Compound & Case & Method & Remark & Total electron-impact ionization cross section at 50 eV [Å²] & Total electron-impact ionization cross section at 70 eV [Å²] & Total electron-impact ionization cross section at 100 eV [Å²] & Total electron-impact ionization cross section at 200 eV [Å²] & Total electron-impact ionization cross section at 500 eV [Å²] & Total electron-impact ionization cross section at 1000 eV [Å²] \\
\hline
gaseous ScBr & name: scandium monobromide & binary-encounter-Bethe (BEB) theory on Hartree-Fock orbitals with an ωB97M-V threshold & not checked against measurements; Hartree-Fock's electronic state may differ from DFT's; a ground state's spin is unsure & 9.18 & 8.94 & 8.20 & 6.06 & 3.41 & 2.03 \\
gaseous CaO & name: calcium monoxide & binary-encounter-Bethe (BEB) theory on Hartree-Fock orbitals with an ωB97M-V threshold & not checked against measurements & 8.28 & 8.16 & 7.57 & 5.71 & 3.24 & 1.93 \\